According to the RPA on a reaction (on r²SCAN's orbitals), the cesium platinum sulfide CsPt2S3 (R-3m) has a RPA reaction energy for release of solid S of 0.95 eV per S atom.
According to DFT (r2SCAN), the (11-21) facet of lutetium ruthenium germanide LuRuGe (P-62m) has a surface energy of 1.7 J m⁻².
According to r²SCAN+U, the lanthanum magnesium molybdenum oxide La4MgMo2O12 (R-3) has a formation energy from the elements of -3.1 eV atom⁻¹.
According to r²SCAN+DMFT on the frontier bands at 600 K, the cesium vanadium oxide Cs2V5O13 (I4mm) has an instantaneous m_loc along one axis (DMFT, frontier bands) of 1 Bohr magnetons.
At the hybrid DFT (HSE06) level, CuAsSe (Pbcn) shows a calculated energy gap of 0.6 eV.
According to DFT (r2SCAN), the (100) facet of B19 TiPd (Pmma) has a surface energy of 1.8 J m⁻².
According to DFT (r2SCAN), CaCu3Ru4O12 (Im-3) has a magnetization M of 0.2 μ_B/atom.
According to r²SCAN+U, MnSn(PO4)2 (C2/m) has a magnetization M of 0.0 μ_B/atom.
At the DFT (r2SCAN) level, the rhodium palladium antimonide RhPdSb (P4/nmm) shows a theoretical density of 10.41 g/cm³, an energy relative to competing phases of -20 meV/atom, a cohesive energy E_c of 4.47 eV atom⁻¹ and a density of states at the Fermi level of 0.16 per eV per atom.
At the DFT (r2SCAN) level, AgAsO2 (P21) shows a theoretical density of 6.03 g/cm³ and a cohesive energy E_c of 3.72 eV atom⁻¹.
According to r²SCAN+U, the lithium nickel iron oxide Li5Ni2Fe5O12 (P2/m) has a site magnetic moment (max.) of 3.99 Bohr magnetons, a saturation magnetization of 1.33 T and an energy of the lowest non-ferromagnetic order relative to the ferromagnetic state of -35 meV per magnetic atom.
According to hybrid DFT (HSE06), the potassium manganese iodide KMnI3 (P21/c) has a site magnetic moment (max.) of 4.49 Bohr magnetons, a saturation magnetization of 0.00 T and an energy of the lowest non-ferromagnetic order relative to the ferromagnetic state of -24 meV per magnetic atom.
According to hybrid DFT (HSE06), CaAl2Ge2O8 (P-3) has a calculated min. direct gap of 5.78 eV and a calculated SOC-corrected band gap of 5.67 eV.
According to G₀W₀@HSE06, the mercury gallium selenide HgGa2Se3 (Pmma) (start: HSE06) has a min. E_g^dir (G0W0, HSE06 start) of 1.42 eV and an E_g^dir − E_g (HSE06+G0W0) of 0.23 eV.
According to DFT (r2SCAN), SrGeN (P4/nmm) has a G of 30 GPa and a modulus of elasticity in tension of 78 GPa.
According to r²SCAN+rVV10, KBaBO3 (C2/m) has a volume per atom of 15 Å³ per atom.